GGA-PBEsol gives tetragonal Nb5Ge3 a DOS within ~0.4 eV of EF of 0.449 states/eV per atom.